Formula; Symmetry; Case; Method; Remark; Result
monoclinic ordered Hf0.5Zr0.5O2; P21; neutral hafnium vacancy (V_Hf), 24 atoms per supercell, pure elements as reference; GGA-PBE; doubtful: it includes the strain energy of another functional's geometry; E_form 16.25 eV
Ge4S3Se5; C2; (100) surface, 10.2 Å film; PBE0@PBE; -; calculated minimum vertical band gap 2.856 eV